Calculated properties

According to PET-MAD-S 1.6 (machine-learned potential), La2BaO4 (Cmcm, orthorhombic) (ε_[100] = +0.75%, uniaxial) has an energy relative to the unstrained structure of 0.541 meV atom⁻¹ and a σ (uniaxial, tension positive) of 1.206 GPa.
According to PET-OMAD-S (machine-learned potential), wolframite-type VInO4 (P2/c, monoclinic) (biaxial ε∥ = +0.8%, (001) plane) has an energy relative to the unstrained structure of 1.132 meV atom⁻¹ and a direction-averaged in-plane stress σip (positive for tension) of 2.052 GPa.
At the GGA-PBEsol level, VGaO4 (Cmcm, orthorhombic) (ε_[100] = +0.75%, uniaxial) shows an energy relative to the unstrained structure of 0.360 meV atom⁻¹ and a σ (uniaxial, tension positive) of 1.459 GPa.
At the PET-OMat-S (machine-learned potential) level, MAX-phase GaNb2C (under uniaxial strain of +2.4% in the [11-20] direction, other dimensions fixed) shows an energy relative to the unstrained structure of 7.360 meV atom⁻¹ and a σ (uniaxial, tension positive) of 6.462 GPa.
At the PET-MAD-S 1.6 (machine-learned potential) level, InAu6Sb (Pmm2, orthorhombic) (ε_[100] = +3%, uniaxial) (remark: doubtful: it relaxed to a cell whose proportions differ from the given one's by over 8%) shows an energy relative to the unstrained structure of 1.392 meV atom⁻¹ and a σ (uniaxial, tension positive) of 0.651 GPa.
At the r²SCAN level, NbAs2 (C2/m) (+2.4% biaxial strain in the (001) plane) shows an energy relative to the unstrained structure of 17.03 meV atom⁻¹ and a direction-averaged in-plane stress σip (positive for tension) of 6.099 GPa.
According to rev-vdW-DF2, Mo3ZrS8 (Imm2, orthorhombic) (under biaxial strain of +2% in the (010) plane, other dimensions fixed) has an energy relative to the unstrained structure of 10.39 meV atom⁻¹ and a direction-averaged in-plane stress σip (positive for tension) of 4.465 GPa.
According to PET-OMat-S (machine-learned potential), Co4IrTi (F-43m, cubic) (under uniaxial strain of +2.4% in the [001] direction, other dimensions fixed) has an energy relative to the unstrained structure of 6.583 meV atom⁻¹ and a σ (uniaxial, tension positive) of 7.016 GPa.